Task: estimate the r2SCAN result for an In atom (neighbours O at 2.06, 2.19, 2.20 and 2.20 Å; nearest metal Zn at 3.00 Å; 2.22 Å from the defect) with the most spin in its sphere at an O vacancy (charge +1; the missing O was bonded to 1 In and 3 Zn; nearest metals Zn at 1.9 Å, Zn at 2.0 Å, In at 2.2 Å, Zn at 2.4 Å and Ga at 3.4 Å) in amorphous InGaZnO<sub>4</sub> (a-InGaZnO<sub>4</sub>) (remark: not checked against measurements; a learned potential made the glass; it may ionize in a larger cell; this method's Ga and In couplings were 30 to 70% too small in two measured radicals; the isotropic part lacks core polarization; this form is never the stable one in HSE06).
Answer: isotropic hyperfine parameter a for In-115 4627 MHz, smallest-magnitude principal value of the ¹¹⁵In hyperfine tensor 4578 MHz, ¹¹⁵In A-tensor principal value (middle by absolute value) 4580 MHz and principal ¹¹⁵In hyperfine coupling constant of greatest magnitude 4721 MHz